DFT results

With HSE06, we obtain for Ge-site Cr (Cr_Ge) in zinc blende GeSi (ordered host lattice, charge-neutral defect, N↑ − N↓ = 2) (remark: from a small supercell, whose images affect the defect strongly) a distance from Cr to Si (the 4 nearest Si) of 2.44 Å and a stretching force constant between Cr and Si (the 4 nearest Si) of 6.6 eV/Å².

With LAK on r2SCAN geometries, we obtain for an O atom (bonded to 1 In, 1 Ga and 1 Zn; 2.86 Å from the defect) at an O vacancy (charge 0; the missing O was bonded to 3 Ga; nearest metals Ga at 1.4 Å, Ga at 1.6 Å, Ga at 2.1 Å, Ga at 2.8 Å and Ga at 3.4 Å) in amorphous In-Ga-Zn oxide (In:Ga:Zn = 1:4:1) (remark: such values missed their lab check; a learned potential made the glass) a quadrupole coupling C_Q of ¹⁷O of 3.80 MHz.

With RPBE//PBE0-D3(BJ), we obtain for the gas-phase reaction MoCl5 → MoCl4 + Cl a reaction enthalpy at 298 K of 185.3 kJ/mol.

With r2SCAN with HSE06 band edges, we obtain for Al-site W (W_Al) in YAl3N4 (No. 8) (ordered alloy, Wyckoff position 2a, coordinated by 4 N at an average distance of 1.96 Å) a highest stable charge of 3 e and a lowest stable charge of -1 e.

Calculations on a substitutional Cd dopant (Cd_C) in cubic diamond (C) (defect density 1e20 cm-3, +1 charge state, 3 unpaired spins, electron-phonon scattering not included) with r2SCAN + T-matrix and Boltzmann transport (remark: this method missed its lab check on dopants that give free carriers; leaves out scattering by the defect's spin or reorientation) yield a lattice thermal conductivity at 200 K of 644 W/(m K), a lattice thermal conductivity at 400 K of 459 W/(m K) and a lattice thermal conductivity at 600 K of 408 W/(m K).

Calculations on N on O's site in amorphous In-Zn oxide (In:Zn = 2:1) (at an O site originally bonded to In at 2.13 Å, In at 2.17 Å, In at 2.18 Å, In at 2.24 Å) with HSE06 (relaxed in HSE06) (remark: a learned potential made the glass; not checked against measurements, and a related check on crystals missed; the RPA puts such levels lower in energy; one site in one model; the glass itself moved as HSE06 relaxed it) yield a transition level below conduction band (+1/-1) of 0.18 eV.

Calculations on a bilayer of H-MoSTe (S-Mo-Te from the bottom) on MoSe2 in AbA AcA stacking (atomic planes listed from the bottom, A/B/C for anions, layers strained to share one in-plane unit cell) with optB86b-vdW (remark: not checked against measurements) yield an electrostatic potential step (vacuum above minus below) of 1391.3 mV.

Calculations on an O atom (bonded to 1 In and 2 Zn; to 1 In and 3 Zn without the defect; 3.45 Å from the defect) at interstitial H (charge -1; as H on metal; nearest metals Zn at 1.7 Å, In at 1.8 Å, In at 2.7 Å, Zn at 3.3 Å and In at 3.4 Å) in In-Ga-Zn oxide (amorphous, 1:3:6 metal atomic ratio) with LAK on r2SCAN geometries (remark: such values missed their lab check; a learned potential made the glass; usually not the lowest form at this charge) yield a quadrupole coupling C_Q of ¹⁷O of 4.28 MHz.

With HSE06 + Boltzmann transport with a constant mean free path, we obtain for ScCu4Sn (F-43m) (r2SCAN structure) (remark: the same calculation in r2SCAN missed its lab check; the lattice has imaginary phonons at 295 K in one or more functionals) an ordinary weak-field Hall coefficient at 295 K (negative if electron-like) of -2.22 ×10⁻¹⁰ m³/C.

With PBEsol, we obtain for off-center N on the W site in W5Si3 (No. 140) (W site, Wyckoff 4b) (remark: not checked against measurements; may not be converged with the cell's size) a formation energy relative to that of N's most stable site (extreme W-rich limit, where a native defect costs no energy) of 0.66 eV, a formation energy relative to that of N's most stable site (extreme Si-rich limit, where a native defect costs no energy) of 0.00 eV and a formation energy relative to that of N's most stable site (chemical potentials midway between their two extremes) of 0.00 eV.

Calculations on the aqueous cleavage of the Si-O bond of Si(OH)3-OGe(OH)3 (a cluster model of SiGe's oxide) by acid hydrolysis with H3O⁺ (3 further explicit waters, etchant at 1 mol/L, associative path) with ωB97M-V/SMD//B3LYP-D4 (remark: this method missed its lab check; probably too high, as the hydronium must stay beside the bond) yield an electronic energy of the product complex relative to the separated reactants of -38.3 kJ/mol.

With r2SCAN, we obtain for a Zn atom (bonded to 4 O; to 3 O without the defect; 2.83 Å from the defect) at an O vacancy (charge +2; the missing O was bonded to 1 In, 1 Ga and 1 Zn; nearest metals Ga at 2.1 Å, In at 2.4 Å, Zn at 2.4 Å, Zn at 2.8 Å and In at 3.2 Å) in low-density a-InGaZnO4 model with ρ = 5.24 g·cm⁻³ (remark: such values missed their lab check; a learned potential made the glass) a quadrupole coupling C_Q of ⁶⁷Zn of -32.6 MHz and a field-gradient asymmetry η of 0.63.

With r2SCAN+rVV10, we obtain for a W atom (bonded to 6 F, and to Rh of the surface) of intact adsorbed WF6 on clean Rh(111) (adsorption density 1.01 nm⁻²) a shortest bond length W-F of 1.87 Å, a longest bond length W-F of 2.07 Å, a bond length W-Rh (to the surface) of 2.35 Å and a height above the adsorbate-free surface's top heavy atom of 2.4 Å.

With r2SCAN, we obtain for an O atom (bonded to 3 In; to 4 In without the defect; 3.20 Å from the defect) at an O vacancy holding one H (charge +1; as H on metal; the missing O was bonded to 3 In and 1 Ga; nearest metals In at 1.9 Å, In at 2.5 Å, In at 2.6 Å, Ga at 2.7 Å and Zn at 3.0 Å) in In-Ga-Zn oxide (amorphous, 1:2:1 metal atomic ratio) (remark: not checked against measurements; a learned potential made the glass; includes a lasting rearrangement of the glass; without the cell's charged background, about 0.2 eV higher per unit of positive charge; with the core hole its sign may differ) an initial-state O 1s binding-energy shift (relative to its element's mean in the defect-free film) of -0.03 eV and an initial-state O 1s binding-energy shift (relative to the same atom without the defect) of 0.07 eV.

With r2SCAN, we obtain for an O atom (bonded to 2 Ga and 1 Zn; 3.27 Å from the defect) at an O vacancy (charge 0; the missing O was bonded to 2 Ga and 2 Zn; nearest metals Zn at 1.7 Å, Ga at 1.8 Å, Ga at 1.8 Å, Zn at 2.6 Å and Zn at 3.1 Å) in amorphous Ga-Zn oxide (Ga:Zn = 1:1) (remark: such values missed their lab check; a learned potential made the glass; the sign means little, as η is near 1) a quadrupole coupling C_Q of ¹⁷O of -4.59 MHz and a field-gradient asymmetry η of 0.91.

With r2SCAN-D4//ωB97X-D3(BJ), we obtain for dissociative electron attachment to gas-phase IrOI2 yielding O⁻ and IrI2 (remark: not checked against measurements) a thermochemical threshold energy at 0 K of 3.27 eV.

With r2SCAN, we obtain for Si-site Sn (Sn_Si) in CaF2-type CoSi2 (remark: not checked against measurements) an isotropic principal value of the elastic dipole (positive if it expands the crystal) of 12.6 eV.

With PBE0-D3(BJ), we obtain for gaseous TeMe(NCO) a Te-C distance (centre to ligand) of 2.120 Å, a Te-N distance (centre to ligand) of 2.013 Å, an intrinsic atomic orbital charge on the central Te of 0.56 e and a Bader charge on the central Te of 0.78 e.

With PBEsol ΔSCF on r2SCAN+rVV10 geometries, we obtain for an F atom (bonded to Hf of the surface) of reacted SiF4 (split into F3Si (on Hf and O) and F (on Hf)) on pristine monoclinic HfO2(-111) (adsorption density 0.76 nm⁻²) (remark: its lab check passed, but had no case like this; other products may be lower) a core-level F 1s binding energy (from the vacuum level of the adsorbate-free surface, calibrated to one measured line) of 689.28 eV.

Calculations on an isolated neutral Ga–Kr atom pair (state: lowest found, energy reference: free atoms) with scalar-relativistic MP2 (remark: not checked against measurements) yield an interaction energy (2.4 Å apart) of 0.905 eV, an interaction energy (2.6 Å apart) of 0.447 eV, an interaction energy (2.8 Å apart) of 0.202 eV, an interaction energy (3 Å apart) of 0.075 eV and an interaction energy (3.25 Å apart) of 0.001 eV.

Calculations on the O atom (of those within 4 Å) whose 1s level changes most at interstitial H (charge -1) in In-Ga-Zn oxide (amorphous, 2:1:3 metal atomic ratio) with LAK ΔSCF on r2SCAN geometries (remark: not checked against measurements; a learned potential made the glass; without the cell's charged background, about 0.2 eV higher per unit of positive charge; some sites aren't minima in HSE06; some sites include a lasting rearrangement of the glass; most sites probably have a lower form) yield a core-level O 1s binding-energy shift (relative to its element's mean in the defect-free film, mean over 8 sites) of -0.19 eV, a core-level O 1s binding-energy shift (relative to its element's mean in the defect-free film, lowest of 8 sites) of -0.59 eV and a core-level O 1s binding-energy shift (relative to its element's mean in the defect-free film, highest of 8 sites) of 0.37 eV.

Calculations on a surface O atom (bonded to H and Si, and to Hf of the adsorbate; level with the adsorbate-free surface's top heavy atom) beside the adsorbed product of the step O-Hf(NEtMe)3* + H → O-Hf(NEtMe)2(NMeCHMe)* + H2 (earlier: Hf(NEtMe)4 binds at O-H and loses NEtMe as HNEtMe) on silanol-terminated SiO2 (α-cristobalite, (101) face) with 4.9 single ≡Si–OH sites per nm² (adsorption density 0.61 nm⁻²) with HSE06 ΔSCF on r2SCAN+rVV10 geometries (remark: its lab check passed, but had no case like this; the product may have lower forms; less sure, as electrons probably drifted into a level that the hole pulls down) yield a core-level O 1s binding energy (from the vacuum level of the adsorbate-free surface, calibrated to one measured line) of 538.97 eV and a core-level O 1s binding-energy shift (relative to the substrate's own line) of 1.02 eV.

Calculations on a 3-atom Pt cluster on bare tetragonal W2N(001), of the β-Mo2N type (lowest flat-lying form) with PBEsol (remark: the surface is metastable, as it has a lower form; the flat form isn't level) yield a shortest Pt-Pt distance within the cluster of 2.52 Å, a shortest distance to a surface W atom of 2.53 Å, a net Bader charge on the cluster of -1.81 e, a net Hirshfeld spin moment on the cluster of 0.0 μB and an adhesion energy against the free cluster frozen in this shape (positive if bound) of 12.77 eV.

With r2SCAN with semicore states, we obtain for an O atom (bonded to 1 Ga and 2 Zn at 1.80 to 2.03 Å) in amorphous In-Ga-Zn oxide (In:Ga:Zn = 4:2:3) (defect-free, quenched sample 3) (remark: such values missed their lab check; a learned potential made the glass) a quadrupole coupling C_Q of ¹⁷O of 4.73 MHz.

With rev-vdW-DF2, we obtain for an overlayer of N(CH3)2 on Si-terminated NbSi2(10-12) (surface cell area 1.53 nm²) a work function (0.7 per nm²) of 4.46 eV, a mean Bader charge per adsorbate (0.7 per nm²) of -0.72 e, a work function (2.0 per nm²) of 3.68 eV, a mean Bader charge per adsorbate (2.0 per nm²) of -0.75 e, a work function (3.3 per nm²) of 3.50 eV and a mean Bader charge per adsorbate (3.3 per nm²) of -0.75 e.

With ωB97X-D3(BJ), we obtain for gaseous MgCp⁻ (singlet, anion of: (cyclopentadienyl)magnesium) a shortest Mg-C distance (center to ligand) of 2.865 Å and a longest Mg-C distance (center to ligand) of 2.874 Å.

Calculations on CH4* dissociation to CH3* + H* on I/Ru(0001) with 5.9 I atoms/nm² (surface cell area 1.02 nm²) with r2SCAN+rVV10//rev-vdW-DF2 (remark: the same calculation in rev-vdW-DF2 missed its lab check on clean surfaces' barriers) yield an activation barrier from the adsorbed reactant of 0.70 eV, a reverse activation barrier from the separately adsorbed products of 0.52 eV, an energy of the transition state relative to the gas-phase reactant of 0.43 eV and an energy of the transition state less that on the clean surface, both relative to the gas of -0.01 eV.

With transition-state theory on r2SCAN+rVV10, we obtain for the reaction [C4H9S]* + Mo(NMe2)4 → NMe2* + [C4H9S]Mo(NMe2)3 (Mo(NMe2)4 = tetrakis(dimethylamido)molybdenum) at a full inhibitor layer of butanethiol (bound by BuSH → C4H9S* + ½ H2; 5.9 per nm²), less one molecule per cell, on bare Mo(110) (1.54 nm² cell, gas at 10 Pa) (remark: not checked against measurements; from a constrained structure, not a true saddle; its electronic state is in doubt; the final products' energy is unknown; with estimated vibrations) a log10 of the net rate per site in s⁻¹, ignoring competing reactions (150 °C) of -75.2, a log10 of the net rate per site in s⁻¹, ignoring competing reactions (250 °C) of -61.8 and a log10 of the net rate per site in s⁻¹, ignoring competing reactions (350 °C) of -52.7.

Calculations on Co(0001) surface alloy with 25 at.% Ir in the outermost layer with r2SCAN+rVV10 (remark: the added element's arrangement is assumed) yield a work function of 5.29 eV.

Calculations on an isolated pair of neutral Pd and Ba atoms (lowest electronic state found, spin-unrestricted) with scalar-relativistic CCSD(T) (remark: unlike r2SCAN's) yield a net number of unpaired spins (0.7 Å apart) of 4.

Calculations on the gas-phase reaction ZnMe(NHEt) → ZnHMe + HN=CHMe with ωB97M(2)//PBE0-D3(BJ) (remark: not checked against measurements) yield an activation enthalpy at 298 K (one step) of 170.6 kJ/mol.

With r2SCAN+rVV10, we obtain for SiMe2(NMe2)2 adsorbed on bare NiAl(110) (coverage 1.08 per nm², intact) a deformation energy of the surface of 0.27 eV, a deformation energy of the adsorbate of 0.69 eV, an interaction energy of the deformed adsorbate and surface of -2.07 eV and a nonlocal dispersion term of the adsorption energy of -0.74 eV.